Compound, System, Functional, Remark, "Binding energy of the Cu 2p3/2 photoemission line (zero at the Fermi level, calibrated using one measured line) [eV]", Binding energy offset of the copper 2p3/2 photoemission peak from the substrate's own peak [eV], Initial-state component of the Cu 2p3/2 binding energy shift with respect to the substrate line [eV], Cu 2p3/2 final-state shift vs. the substrate line [eV]
clean Cu(111), "surface Cu atom (bonded to 9 Cu, and to C of the adsorbate; level with the adsorbate-free surface's top heavy atom; one of 3 alike) beside reacted W(CO)6 (split into C5O5W (on Cu) and CO (on Cu)), coverage 1.14 per nm²", r²SCAN ΔSCF on r²SCAN+rVV10 geometries, "its lab check passed, but had no case like this; other products may be lower", 933.01, 0.21, 0.24, -0.03